Calculated properties

transition-state theory with Eckart tunneling on PBE0-D3(BJ)//ωB97X-D3(BJ) gives the gas-phase reaction HfI4 + Si(OH)(NH2)3 → Hf(OSi(NH2)3)I3 + HI (second reactant: a molecular model of a silanol on nitride; surface modeled: silicon nitride) (remark: not checked against measurements; another of the model's groups binds in the highest saddle, which may lie too low; overstated, as the saddle lies below the reactants) a base-10 logarithm of the limiting high-pressure rate constant k_∞ in cm³ molecule⁻¹ s⁻¹ at 100 °C of -9.9, a base-10 logarithm of the limiting high-pressure rate constant k_∞ in cm³ molecule⁻¹ s⁻¹ at 200 °C of -10.9, a base-10 logarithm of the limiting high-pressure rate constant k_∞ in cm³ molecule⁻¹ s⁻¹ at 300 °C of -11.8 and a base-10 logarithm of the limiting high-pressure rate constant k_∞ in cm³ molecule⁻¹ s⁻¹ at 400 °C of -12.5.

GGA-PBEsol predicts that rutile TiO2 with 1 Ge for Ti in 8 formula units ((001) film at +2% biaxial strain, space group P1, the ideal rutile cell's axes a ≤ b, single domain at 0 K and fixed strain) (remark: the same calculation in r2SCAN+rVV10 missed its lab check; functionals disagree on whether it's polar; the cell is polar, so this may be a frozen ferroelectric's response; undoped rutile TiO2 comes out much too soft) has a minimum eigenvalue of the total (electronic + ionic) dielectric tensor of 78.5, a middle eigenvalue of the static dielectric tensor of 222 and an ε_static (largest eigenvalue) of 680.